DFT results

LDA run on C54 titanium disilicide(001) slab, 4.2 Å thick finished: density of states within about 0.2 eV of the Fermi level = 0.756 states/eV per atom
PBEsol run on nickel monoboride (NiB) [Cmcm, No. 63] finished: density of states within about 0.2 eV of the Fermi level = 0.283 states/eV per atom, mean Fermi velocity = 4.787 10⁵ m/s
LDA run on VGe2As [R3m], sheet, 1 layer finished: density of states within about 0.2 eV of the Fermi level = 0.424 states/eV per atom
LDA run on Mg3Cu5 [Amm2, No. 38] (remark: doubtful: the k-mesh, or the interpolation on it, may be too coarse) finished: density of states within about 0.2 eV of the Fermi level = 0.295 states/eV per atom
PBE run on α-Zr [P63/mmc] finished: density of states within about 0.2 eV of the Fermi level = 1.027 states/eV per atom, mean Fermi velocity = 2.872 10⁵ m/s
PBEsol run on HfZrTaS6 [Cm] finished: density of states within about 0.2 eV of the Fermi level = 0.303 states/eV per atom
PBEsol run on SrPd2Ge2(100) slab [I4/mmm, No. 139], 6.5 Å thick finished: density of states within about 0.2 eV of the Fermi level = 0.510 states/eV per atom
PBEsol run on MoFeCuMg(110) slab [P4mm, No. 99], 7.5 Å thick finished: density of states within about 0.2 eV of the Fermi level = 0.764 states/eV per atom, spin polarisation near the Fermi level = -27.54 %, largest spin moment on one atom = 2.665 μB